First-principles data

cubic diamond (C), Hf substitutional, charge -1, spin 1/2, about D2d symmetry, nucleus: C with 4 C at 1.54 Å, 5.28 Å from the atom with the most spin, mean of 8 alike by DD-PBE0 on HSE06 geometries => A_iso(¹³C) 4.54 MHz, b(¹³C) (where A∥ = a + 2b) 0.09 MHz, net spin within the atom's Voronoi cell 0.002 electrons
amorphous In-Zn oxide (In:Zn = 2:1), Zn atom (bonded to 4 O; to 5 O without the defect; 2.41 Å from the defect) at an O vacancy holding two H (charge +2; as one H on metal and a hydroxyl; the missing O was bonded to 3 In and 1 Zn; nearest metals In at 2.1 Å, In at 2.1 Å, In at 2.6 Å, Zn at 2.9 Å and In at 3.2 Å) by HSE06 on r²SCAN geometries (remark: such values missed their lab check; a learned potential made the glass) => nuclear quadrupole coupling constant C_Q of ⁶⁷Zn 30.9 MHz
hydroxylated monoclinic ZrO2(001), with 7.5 bridging OH per nm², Al atom (in C4H10AlO; bonded to O and C, and to 3 O of the surface) of the adsorbed product of the step O-H* + AlMe2(OiPr) → O-AlMe(OiPr)* + CH4, coverage 0.93 per nm² by PBEsol ΔSCF on r²SCAN+rVV10 geometries (remark: its lab check passed, but had no case like this; its calibration, in a metal, may not carry over; the product may have lower forms) => Al 2p3/2 binding energy (referenced to the vacuum level of the adsorbate-free surface, calibrated to one measured line) 78.17 eV
bulk ZnTe (F-43m) in which As substitutes for 6.25% of the Te (N_As = 1.1×10²¹ cm⁻³), neutral dopants periodically arranged on sites of -43m symmetry, undoped lattice constants from r2SCAN+rVV10 by r2SCAN meta-GGA (remark: not checked against measurements) => avg. NN bond length at the As atom 2.408 Å, As off-center displacement 0.00 Å, mean bond distance between the atom to be replaced and its first neighbours in the perfect host crystal 2.633 Å
α-Al2O3(0001) slab with a fluorinated surface holding 10.2 F per nm², ligand transfer F* + SnCl4 → Cl* + SnFCl3, which hands Cl to a top Al atom (originally bonded to 2 O and 2 F), surface area of 1.37 nm² per cell by HSE06-D3(BJ)//r²SCAN+rVV10 (remark: r2SCAN+rVV10 missed its lab check on barriers; a higher saddle may lie on the way; no saddle was found; the barrier from the intact adsorbed state is unknown; the starting site has a lower form) => highest overall barrier between any state and a later state, with the desorption step counted 1.13 eV
clean Si0.5Ge0.5(100)-p(2×2) with buckled dimers, F atom (bonded to Si of the surface) of reacted BF3 (split into BF2 (on Ge) and F (on Si)), 0.82 nm⁻² coverage by r²SCAN ΔSCF on r²SCAN+rVV10 geometries (remark: not checked against measurements; one random arrangement of the alloy; other products may be lower) => F 1s binding energy shift relative to F bonded to B in gas-phase BF3 -4.45 eV, initial-state component of the F 1s binding energy shift with respect to F bound to B in gaseous BF3 -1.05 eV, core-hole screening part of the F 1s CLS relative to F bonded to B in an isolated BF3 molecule -3.40 eV
gallium zinc oxide (amorphous, 1 Ga per 5 Zn), H atom (of a hydroxyl; nearest O at 0.990 and 1.70 Å; its O has Zn at 2.00 Å (which has 3 O), Zn at 2.10 Å (4 O), Zn at 2.20 Å (5 O)) at interstitial H (charge -1; as a hydroxyl; nearest metals Zn at 2.3 Å, Zn at 2.4 Å, Zn at 2.6 Å, Ga at 2.6 Å and Zn at 2.6 Å) by LAK on r²SCAN geometries (remark: such values missed their lab check, which had only other elements; a learned potential made the glass; metals trap two of the electrons, and in HSE06 such forms are almost never as stable as charge +1; includes a lasting rearrangement of the glass) => nuclear quadrupole coupling constant C_Q of ²H 0.212 MHz, asymmetry η_Q of the quadrupole coupling tensor 0.02
α-cristobalite SiO2(101) with 4.9 single silanols per nm², reaction Zr-O-H* + Ti(OMe)4 → Zr-O-Ti(OMe)3* + MeOH (next cycle's ligand exchange; following O-H* + ZrCl4 → O-ZrCl3* + HCl and then O-ZrCl3* + H2O → O-ZrCl2(OH)* + HCl and then O-ZrCl2(OH)* + H2O → O-ZrCl(OH)2* + HCl and then O-ZrCl(OH)2* + H2O → O-Zr(OH)3* + HCl; the grafted Zr is bonded to one O and one OH of the surface), 1.63 nm² cell by HSE06-D3(BJ)//r²SCAN+rVV10 => E_LUMO − E_vac of the slab after reaction, with any gaseous byproduct removed -1.84 eV
intermediate of the gas-phase ligand exchange Sc(N(CH3)2)3 + BH3 → ScH(N(CH3)2)2 + BH2N(CH3)2, S = 0, new bonds formed and old bonds not yet broken by ωB97M-V//ωB97X-D3(BJ) (remark: not checked against measurements) => ΔH(298 K) relative to separated reactants -243.0 kJ/mol
TaI5* dissociation to TaI4* + I* over Si-precovered, Si-terminated TaSi2(10-12) (11.8 adatoms/nm²), in-plane cell area 1.53 nm² by harmonic transition-state theory on RPBE//rev-vdW-DF2 (remark: an adsorbed state may be short-lived; the saddle has no imaginary mode on a rigid slab; may be too fast, as any rise to the separated fragments isn't counted) => log10 of the forward rate constant in s⁻¹ at 200 °C 13.0, log10 of the forward rate constant in s⁻¹ at 300 °C 12.9, log10 of the forward rate constant in s⁻¹ at 400 °C 12.9
α-AlF3 (space group R-3c), Pt on Al's site by r2SCAN meta-GGA (remark: this charge state isn't settled) => r_min(Pt–F), charge state q = +1 1.94 Å, Pt dopant offset from the lattice site at q = +1 0.01 Å, r_min(Pt–F), charge state q = 0 1.98 Å, Pt dopant offset from the lattice site at q = 0 0.01 Å, r_min(Pt–F), charge state q = -1 2.14 Å, Pt dopant offset from the lattice site at q = -1 0.00 Å
clean (-111) face of HfO2 in the monoclinic phase, surface Hf atom (bonded to 6 O, and to O of the adsorbate; 1.3 Å below the adsorbate-free surface's top heavy atom) beside intact adsorbed AlMe2(OiPr), 0.76 nm⁻² coverage by PBEsol ΔSCF on r²SCAN+rVV10 geometries (remark: its lab check passed, but had no case like this; less sure for a transition metal in a compound) => Hf 4f7/2 relative binding energy (substrate line set to zero) 0.04 eV